Within DFT-r2SCAN, InGa2Al2P5 (Cm) is found to have a hole mass (harmonic mean over directions) of 0.307 m_e.
LaScNb2O8 (I-4) (+1.5% uniaxial strain along [001]) was studied in DFT-PBEsol, where its hole mass (harmonic mean over directions) equals 1.690 m_e, its energy relative to the unstrained cell equals 1.081 meV/atom and its uniaxial stress, positive in tension equals 2.152 GPa.
Within LAK, Al2ScYN4 (Pmm2) (-3% biaxial strain in the (001) plane) is found to have a hole mass (harmonic mean over directions) of 0.439 m_e.
Within DFT-r2SCAN, Sr6Li2SbAsO12 (R-3) is found to have a hole mass (harmonic mean over directions) of 2.133 m_e.
PbLa2S4 (I-42d) (+1.5% uniaxial strain along [110]) was studied in DFT-PBE, where its hole mass (harmonic mean over directions) equals 1.010 m_e, its energy relative to the unstrained cell equals 0.665 meV/atom and its uniaxial stress, positive in tension equals 0.589 GPa.
alpha-germanium selenide (Pnma) was studied in r2SCAN+rVV10, where its hole mass (harmonic mean over directions) equals 1.147 m_e.
Within DFT-PBE, GeSi5C6 (P31m) (-0.5% biaxial strain in the (10-10) plane) is found to have a hole mass (harmonic mean over directions) of 0.665 m_e, an energy relative to the unstrained cell of 1.141 meV/atom and a mean in-plane stress, positive in tension of -2.653 GPa.
Within DFT (LDA), NaLiTaNbO6 (C2) is found to have a hole mass (harmonic mean over directions) of 1.978 m_e.
Within DFT-PBE, Ta2LiKO6 (Pmm2) (remark: doubtful) is found to have a hole mass (harmonic mean over directions) of 1.691 m_e.
A 2D form of W2S3Se was studied in DFT (LDA) (remark: doubtful), where its hole mass (harmonic mean over directions) equals 2.239 m_e.
Al2LuLaO6 (Imm2) was studied in DFT-PBEsol (remark: doubtful), where its hole mass (harmonic mean over directions) equals 0.985 m_e.
cubic perovskite barium titanate (+0.75% biaxial strain in the (001) plane) was studied in optB86b-vdW (remark: doubtful), where its hole mass (harmonic mean over directions) equals 1.134 m_e.
Within rev-vdW-DF2, Mo4SSe7 (Pm) is found to have a hole mass (harmonic mean over directions) of 0.956 m_e.
Within DFT-r2SCAN, AlSc7N8 (Fmm2) is found to have a hole mass (harmonic mean over directions) of 0.381 m_e.
Within DFT-r2SCAN, Pb8SSe5Te2 (Pm) (remark: doubtful) is found to have a hole mass (harmonic mean over directions) of 0.184 m_e.
magnesium metasilicate (C2/m) was studied in DFT-PBE, where its hole mass (harmonic mean over directions) equals 2.574 m_e.
Within mBJ, Sn3GeO8 (Pmmm) is found to have a hole mass (harmonic mean over directions) of 2.120 m_e.
Within DFT (LDA), Ag2NaPS4 (I-42m) is found to have a hole mass (harmonic mean over directions) of 0.611 m_e.
Within rev-vdW-DF2, Ge2SbScS5 (P3m1) is found to have a hole mass (harmonic mean over directions) of 1.295 m_e.
Bi4Se3Te3 (P2/m) was studied in rev-vdW-DF2 (remark: doubtful: the gap is so narrow that the bands may be inverted), where its hole mass (harmonic mean over directions) equals 0.112 m_e.
theta-Al2O3 (C2/m) (+0.8% biaxial strain in the (001) plane) was studied in DFT-PBEsol (remark: doubtful), where its hole mass (harmonic mean over directions) equals 4.231 m_e.
Within DFT-PBEsol, 15R-silicon carbide (R3m) (+0.75% shear strain between [0001] and [11-20]) is found to have a hole mass (harmonic mean over directions) of 0.615 m_e, an energy relative to the unstrained cell of 0.288 meV/atom and a shear stress of 1.188 GPa. Experiment gives unstrained SiC (4H, P63mc) a hole mass of 1 m_e (density-of-states).
Within DFT-r2SCAN, a 2D form of Mo3WSSe7 (+1% biaxial strain in its plane) (remark: doubtful) is found to have a hole mass (harmonic mean over directions) of 0.528 m_e.
Within rev-vdW-DF2, GaB2N3 (Cmcm) (on the lattice of AlB2N3) is found to have a hole mass (harmonic mean over directions) of 0.832 m_e.